| crystal | space group | case | measured | theory | ionisation energy [eV] |
|---|---|---|---|---|---|
| (001) rock-salt PbTe surface | - | 9.7-Å-thick slab | PbTe (Fm-3m): ionisation energy = 5 eV (photoemission threshold) | TPSS | 4.46 |
| AlP | - | nanosheet | - | PBE+D3 | 5.25 |
| (010) Li2ScBiS4 surface | C2/m | 7.6-Å-thick slab | - | PBEsol | 5.55 |
| (11-20) InGaAlAs3 surface | P3m1 | 8.2-Å-thick slab | - | PBE+D3(BJ) | 5.06 |
| (0001) alpha-quartz SiO2 surface | P3121 | 5.5-Å-thick slab | SiO2 (amorphous): ionisation energy = 9.4 eV | PBE | 8.25 |
| (010) Ge2Sb2Te5 surface | Cm | 6.0-Å-thick slab | - | PBEsol | 4.37 |
| (001) SnGeO4 surface | P2/c | 10.1-Å-thick slab | - | PBE+D3(BJ) | 7.37 |
| BN | - | nanosheet | - | PBEsol | 5.99 |
| (100) ThOSe surface | P4/nmm | 10.0-Å-thick slab | - | LDA | 4.57 |
| (11-20) GaAlP2 surface | P3m1 | 3.8-Å-thick slab | - | r²SCAN | 6.09 |
| (001) cristobalite-type GeO2 surface | P41212 | 5.5-Å-thick slab | - | HSE03 | 9.22 |
| Mg3ZnO4 | - | slab cut parallel to the (100) plane, film thickness ~8 Å | - | PBE | 4.83 |
| WMoTe4 | Pmma | nanosheet, 3 ML | - | vdW-DF | 4.80 |
| Ge4Te3Se | - | sheet | - | PBE | 4.29 |
| Hf2ZrS6 | C2/m | nanosheet, 1-layer-thick film | - | PBE | 6.48 |
| 2H-WTe2 | - | nanosheet, 3 ML | - | PBE | 4.61 |